DFT results

Crystal, Case, Functional, Remark, Longest Mo-Cl bond length within the adsorbate [Å], Longest Mo-O bond length within the adsorbate [Å]
MoO2Cl2 adsorbed on Si-terminated Mo3Si(110) precovered with 7.4 Cl per nm², 1.35 nm² cell, rev-vdW-DF2, "the layer rearranges into a higher form than its reference, and a lower one may exist", 2.56, 2.08